crystal  case  functional  length of the new Ge-H bond in the product [Å]
Ge(111), with one H on each top Ge atom  etch step (*Ge)SiH2F + HF(g) → *GeH + SiH2F2(g) (HF breaking the last Si-Ge back bond), 1.25 nm² cell  r²SCAN+rVV10  1.54